DFT results

Formula  Space group  Case  Method  Remark  Result
Ir2PtNiAl4  P4mm  -  BLYP  doubtful: it includes the strain energy of another functional's geometry  energy of formation -0.8 eV/atom
Co4 Ni3 Ru1  Pmm2, No. 25  (110) face, slab thickness = 6.1 Å  DFT-PBEsol  -  net moment 1.0 μB/atom
Cu4 Rh1 Ti1  F-43m, No. 216  -  DFT (r2SCAN)  -  volume 13 Å³/atom
Al3 In2 P4 Sb1  Cm, No. 8  -  DFT (r2SCAN)  -  calculated smallest direct gap 1.730 eV
Cl6 Cs2 Pb1  P-3m1, No. 164  (10-10) face, slab thickness = 12.6 Å  hybrid DFT (HSE06)  -  ionization energy 7.4 eV
Al1 Cr3 Mn2 S8  R-3m, No. 166  neutral S<sub>i</sub>, 28-atom simulation cell  DFT (r2SCAN)  -  largest shift of a host atom 1.201 Å
Mg1 Mn2 O8  -  two-dimensional (2D) nanosheet  DFT-PBEsol  -  electron affinity 6.5 eV
Mo1 S1 Se3 W1  Pmm2, No. 25  -  r2SCAN+rVV10  -  lattice constant a 3.271 Å; lattice constant b 12.98 Å; lattice constant c 5.663 Å
Ga2 Mn1 Pd3  P4/mmm, No. 123  neutral Mn<sub>Ga</sub>, 24-atom simulation cell  DFT (r2SCAN)  -  density of states within about 0.4 eV of the Fermi level 0.402 states/eV per atom; spin polarisation near the Fermi level -15.42 %; net spin moment of the cell 22.53 μB; largest spin moment on one atom 4.271 μB
BeCdSe2  P-4m2  neutral Cd vacancy, 32-atom cell  DFT (r2SCAN)  -  mean outward shift of the defect site's first shell of neighbours -0.163 Å; largest shift of a host atom 0.312 Å
Ca2 Pd1  P-62m, No. 189  (10-10) face, slab thickness = 13.6 Å  DFT-PBEsol  -  calculated band gap 0.0 eV
FrTl2Cl3  I4/mmm  (100) surface, 9.4 Å film  N12-SX  -  calculated smallest direct gap 4.410 eV
Ag1 Au1 S4  P2/c, No. 13  -  hybrid DFT (HSE06)  -  calculated widest gap near the Fermi level 1.050 eV; calculated gap between filled and empty levels 1.050 eV
In1 V2  I4/mmm, No. 139  (100) face, slab thickness = 7.9 Å  DFT-PBEsol  -  surface energy 2.3 J/m2
Ge2 Se1 Te1  R3m, No. 160  neutral V<sub>Te</sub>, 28-atom simulation cell  GW (G0W0 from HSE06)  -  calculated gap between filled and empty levels 0.171 eV
Ge2 Hf3  P4/mbm, No. 127  Ti<sub>Ge</sub>, 1/12 substitution  DFT-PBEsol  -  density of states within about 0.4 eV of the Fermi level 0.670 states/eV per atom